First-principles data

formula, case, theory, remark, result
breaking of the Si-N bond by OH⁻(aq) in SiN_x modeled as the cluster Si(NH2)3-NH2, "1 further explicit water, etchant at 1 mol/L, associative path", ωB97M-V/SMD//B3LYP-D4, "this method missed its lab check; with so few waters the separated reactants lie too high, so the etchant seems too reactive", electronic energy of the product complex relative to the separated reactants -89.9 kJ/mol
short-circuited TiN(111)/Pca2_1-Hf0.5Zr0.5O2(001)/TiN(111) heterostructure with each electrode terminated by its N plane, "8 cation planes thick, ordered alloy, rock-salt TiN strained to fit the film, abrupt single-domain model, polarization counted from cubic fluorite, with 1 O removed for each outermost cation at its top interface, polarized away from the top interface", TASK on r²SCAN+rVV10 geometries, not checked against measurements; an electrode reconstructed in the reference capacitor, shift of the top interface's electron barrier from the stoichiometric interface's -0.55 eV
O at the Σ9 (221)[1-10] symmetric tilt grain boundary in fcc Ir, 1.13 solute atoms per nm², PBEsol, the same calculation in r2SCAN missed its lab check, segregation energy from its most stable site in bulk Ir (negative if bound) (most stable site) -0.98 eV
amorphous 1:1:2 indium-gallium-zinc oxide, "In atom (bonded to 4 O; 3.88 Å from the defect) at interstitial H (charge +1; as a hydroxyl; nearest metals Zn at 2.3 Å, Zn at 2.4 Å, Ga at 2.8 Å, Zn at 3.1 Å and Ga at 3.2 Å)", LAK on r²SCAN geometries, "such values missed their lab check, which had only other elements; a learned potential made the glass; the sign means little, as η is near 1", quadrupole coupling C_Q of ¹¹⁵In -174 MHz